Sr4Ca3MnO8 (R-3m) by r2SCAN+U => rms displacement along one axis at 298 K (Sr) 0.076 Å, rms displacement along one axis at 298 K (Ca) 0.078 Å, rms displacement along one axis at 298 K (Mn) 0.161 Å, rms displacement along one axis at 298 K (O) 0.094 Å
Li4Al3Ge3O12Br (P-43n) by DFT-r2SCAN => rms displacement along one axis at 298 K (Li) 0.123 Å, rms displacement along one axis at 298 K (Al) 0.080 Å, rms displacement along one axis at 298 K (Ge) 0.078 Å, rms displacement along one axis at 298 K (O) 0.095 Å, rms displacement along one axis at 298 K (Br) 0.141 Å
Bi3GaS6 (Cmc2_1) by r2SCAN+rVV10 => rms displacement along one axis at 298 K (Bi) 0.129 Å, rms displacement along one axis at 298 K (Ga) 0.105 Å, rms displacement along one axis at 298 K (S) 0.106 Å
Cs2IrBr4Cl2 (I4/mmm) by r2SCAN+rVV10 => rms displacement along one axis at 298 K (Cs) 0.170 Å, rms displacement along one axis at 298 K (Ir) 0.146 Å, rms displacement along one axis at 298 K (Br) 0.163 Å, rms displacement along one axis at 298 K (Cl) 0.169 Å
alpha-Cs3Sb2Cl9 (P-3m1) by r2SCAN+rVV10 => rms displacement along one axis at 298 K (Cs) 0.192 Å, rms displacement along one axis at 298 K (Sb) 0.136 Å, rms displacement along one axis at 298 K (Cl) 0.198 Å
Ba3Se2S (P-3m1) by r2SCAN+rVV10 => rms displacement along one axis at 298 K (Ba) 0.099 Å, rms displacement along one axis at 298 K (Se) 0.103 Å, rms displacement along one axis at 298 K (S) 0.105 Å
Ba3Bi(BO3)3 (R-3) by DFT-r2SCAN => rms displacement along one axis at 298 K (Ba) 0.095 Å, rms displacement along one axis at 298 K (Bi) 0.090 Å, rms displacement along one axis at 298 K (B) 0.095 Å, rms displacement along one axis at 298 K (O) 0.123 Å
CaCuMg30O32 (P4/mmm) by DFT-r2SCAN => rms displacement along one axis at 298 K (Ca) 0.057 Å, rms displacement along one axis at 298 K (Cu) 0.064 Å, rms displacement along one axis at 298 K (Mg) 0.064 Å, rms displacement along one axis at 298 K (O) 0.064 Å
Y2O2(SO4) (C2/c) by DFT-r2SCAN => rms displacement along one axis at 298 K (Y) 0.071 Å, rms displacement along one axis at 298 K (S) 0.070 Å, rms displacement along one axis at 298 K (O) 0.090 Å
zavaritskite (BiOF) by DFT-r2SCAN => rms displacement along one axis at 298 K (Bi) 0.085 Å, rms displacement along one axis at 298 K (O) 0.093 Å, rms displacement along one axis at 298 K (F) 0.132 Å
Sr2CuF6 (Cmce) by DFT-r2SCAN => rms displacement along one axis at 298 K (Sr) 0.087 Å, rms displacement along one axis at 298 K (Cu) 0.095 Å, rms displacement along one axis at 298 K (F) 0.131 Å
RhSbS (P2_13) by DFT-r2SCAN => rms displacement along one axis at 298 K (Rh) 0.058 Å, rms displacement along one axis at 298 K (Sb) 0.062 Å, rms displacement along one axis at 298 K (S) 0.067 Å
Ba2Cu2ZrSe5 (C2/m) by r2SCAN+rVV10 => rms displacement along one axis at 298 K (Ba) 0.110 Å, rms displacement along one axis at 298 K (Cu) 0.122 Å, rms displacement along one axis at 298 K (Zr) 0.102 Å, rms displacement along one axis at 298 K (Se) 0.097 Å
Ga4SnO7 (Pmn2_1) by DFT-r2SCAN => rms displacement along one axis at 298 K (Ga) 0.090 Å, rms displacement along one axis at 298 K (Sn) 0.100 Å, rms displacement along one axis at 298 K (O) 0.112 Å
LaAgOSe (P4/nmm) by DFT-r2SCAN => rms displacement along one axis at 298 K (Ag) 0.142 Å, rms displacement along one axis at 298 K (La) 0.079 Å, rms displacement along one axis at 298 K (O) 0.087 Å, rms displacement along one axis at 298 K (Se) 0.099 Å
SrMn(SO4)2 (R-3) by r2SCAN+U => rms displacement along one axis at 298 K (Sr) 0.107 Å, rms displacement along one axis at 298 K (Mn) 0.093 Å, rms displacement along one axis at 298 K (S) 0.081 Å, rms displacement along one axis at 298 K (O) 0.108 Å
Na2SeO4 (Fddd) by DFT-r2SCAN => rms displacement along one axis at 298 K (Na) 0.133 Å, rms displacement along one axis at 298 K (Se) 0.097 Å, rms displacement along one axis at 298 K (O) 0.131 Å
CdI2-type MgI2 by r2SCAN+rVV10 => rms displacement along one axis at 298 K (Mg) 0.143 Å, rms displacement along one axis at 298 K (I) 0.131 Å
Ag2AlBO4 (I-4) by DFT-r2SCAN => rms displacement along one axis at 298 K (Ag) 0.111 Å, rms displacement along one axis at 298 K (Al) 0.071 Å, rms displacement along one axis at 298 K (B) 0.076 Å, rms displacement along one axis at 298 K (O) 0.089 Å
CsCl-type CsAu (Pm-3m) by DFT-r2SCAN => rms displacement along one axis at 298 K (Cs) 0.177 Å, rms displacement along one axis at 298 K (Au) 0.203 Å
BaSrTe4 (P4/nbm) by r2SCAN+rVV10 => rms displacement along one axis at 298 K (Ba) 0.118 Å, rms displacement along one axis at 298 K (Sr) 0.119 Å, rms displacement along one axis at 298 K (Te) 0.123 Å
RbAlF4 (Pmmn) by DFT-r2SCAN => rms displacement along one axis at 298 K (Rb) 0.128 Å, rms displacement along one axis at 298 K (Al) 0.075 Å, rms displacement along one axis at 298 K (F) 0.117 Å
Gd3NiAlS7 (P6_3) by DFT-r2SCAN => rms displacement along one axis at 298 K (Gd) 0.090 Å, rms displacement along one axis at 298 K (Ni) 0.091 Å, rms displacement along one axis at 298 K (Al) 0.088 Å, rms displacement along one axis at 298 K (S) 0.090 Å
CH4LiN3 (P21/c) by r2SCAN+rVV10 => rms displacement along one axis at 298 K (Li) 0.128 Å, rms displacement along one axis at 298 K (C) 0.104 Å, rms displacement along one axis at 298 K (N) 0.122 Å, rms displacement along one axis at 298 K (H) 0.173 Å